formula, symmetry, case, method, remark, result, experiment
TiSi3TaC5, "P3m1, No. 156", -, MACE-MPA-0 (machine-learned potential), without LO-TO splitting, highest zone-center phonon 781 cm⁻¹, -
AuPd2In2, I4mm, -, LDA, doubtful: it includes the strain energy of another functional's geometry, formation energy -0.22 eV per atom, -
orthorhombic tridymite (silica), "C222_1, No. 20", ε_biax = +2.4% in the (010) plane, r2SCAN, -, "energy relative to the unstrained cell 1.091 meV/atom; mean in-plane stress, positive in tension 0.733 GPa", -
Ga5N2As3, "R3m, No. 160", -, PBEsol, -, formation energy -0.12 eV per atom, -
B5AlSb3As3, "P3m1, No. 156", -, PBEsol, -, density of states within about 0.4 eV of the Fermi level 0.207 states/eV per atom, -
Cu2GaAlO4, P-3m1, -, LDA+U, -, volume 10.3 Å³ per atom, -
Sn2SeTe, -, "free-standing 2D crystal, under an in-plane biaxial strain of +2%", LAK, doubtful: it relaxed to a cell whose proportions differ from the given one's by over 8%, "hole mass (harmonic mean over directions) 1.035 m_e; energy relative to the unstrained cell 3.812 meV/atom; mean in-plane stress, positive in tension 0.588 N/m", -
SnSc4Te7 (tin scandium telluride), "P-3m1, No. 164", -, LDA, -, volume 28.4 Å³ per atom, -
CsScMnI6 (cesium scandium manganese iodide), "P312, No. 149", ε_biax = +1.5% in the (0001) plane, LDA, -, largest spin moment on one atom 4.526 μB, -
Sn2Ge7Si, "Cm, No. 8", -, r2SCAN, doubtful: the gap is so narrow that the bands may be crossed or inverted, theoretical band gap 0.02 eV, -
Ru8Sn intermetallic, "I4/mmm, No. 139", -, PET-OMat-S (machine-learned potential), without LO-TO splitting, highest zone-center phonon 236 cm⁻¹, -
FePt2Pd, Pmmm, -, PBEsol, -, lowest optical phonon at the zone centre (negative if imaginary) 81.05 cm⁻¹, -
InAl5As3P3, P3m1, -1.5% uniaxial strain along [11-20], GLLB-SC, -, electron effective mass 0.34 electron masses, -
Ni2Nb2Si3Ge, P4mm, on the lattice of Ni2Mo2Si3Ge, AM05, -, density of states within about 0.2 eV of the Fermi level 0.674 states/eV per atom, -
Sb5GaP5As, "Pmm2, No. 25", -, r2SCAN, -, density 4.688 g/cm³; mean distance to the nearest neighbour 2.572 Å; lattice constant a 3.837 Å; lattice constant b 3.857 Å; lattice constant c 21.75 Å; mean distance from the Sb site to its 4 nearest neighbours 2.706 Å, -
CaSnS2, P4/nmm, started as P21/m, HSE06, -, theoretical band gap 0.86 eV, -
Zr2Cr2CN3, "Imm2, No. 44", ferromagnetic configuration, PBEsol, -, volume 10.3 Å³ per atom, -
Cu2CdSnSeS3, P1, on the lattice of Cu2CdGeSeS3, r2SCAN, -, hole mass (harmonic mean over directions) 0.213 m_e, -
HgCd2S2Se, "R3m, No. 160", -, vdW-DF-cx, doubtful: it includes the strain energy of another functional's geometry, formation energy -0.58 eV per atom, -
TaNbN2, Imm2, -2% biaxial strain in the (001) plane, PBEsol, doubtful: the gap is so narrow that the bands may be inverted, hole mass (harmonic mean over directions) 0.757 m_e, -
K3Li2Nb5O15 (potassium lithium niobium oxide), "P4/mbm, No. 127", ε_biax = +3% in the (110) plane, HISS, -, theoretical band gap 3.58 eV, unstrained K3Li2Nb5O15 (P4bm): band gap = 3.2 eV (298 K)
Mg4SSe3, "Amm2, No. 38", ε_biax = +2.4% in the (001) plane, PBEsol, -, electron effective mass 0.20 electron masses, -
C26H12Br4GaS14, "P2_1/m, No. 11", ε_biax = -0.8% in the (001) plane, HSE06+D3(BJ), -, density of states within about 0.4 eV of the Fermi level 0.043 states/eV per atom, -
Ga4AsBi3, "P-43m, No. 215", -, r2SCAN, -, volume 29.5 Å³ per atom, -
Ba2Sc2P2O, I4/mmm, -, r2SCAN, -, volume 27.8 Å³ per atom, -
NiPt2Cu5, Pmmm, -, PET-OMat-S (machine-learned potential), -, bulk modulus 173 GPa, -
Co5Ir, P4/mmm, -1% biaxial strain in the (001) plane, PBEsol, -, volume 11.0 Å³ per atom, -
CsCl-type MnPd, -, ε_biax = -3% in the (111) plane, PBEsol, not the ground state, "density of states within about 0.2 eV of the Fermi level 0.609 states/eV per atom; spin polarisation near the Fermi level -57.00 %; largest spin moment on one atom 3.869 μB; energy relative to the unstrained cell 26.85 meV/atom; mean in-plane stress, positive in tension -10.24 GPa", "unstrained MnPd (CuAuI type, P4/mmm): ordered moment = 4.4 μB (for Mn, 298 K, neutron diffraction)"
CrSn3 intermetallic, "I4/mmm, No. 139", -, HSE06, -, magnetic moment 1.08 μB per atom, -
VInO3 (vanadium indium oxide), "P6_3/mmc, No. 194", -, LDA, -, density of states within about 0.2 eV of the Fermi level 0.964 states/eV per atom; spin polarisation near the Fermi level 99.58 %; largest spin moment on one atom 1.679 μB, -
Cs2SnCl5Br, "I4mm, No. 107", -, HSE06, doubtful, hole mass (harmonic mean over directions) 1.655 m_e, -
In6NP4As, "P3m1, No. 156", -, TM, -, volume 24.1 Å³ per atom, -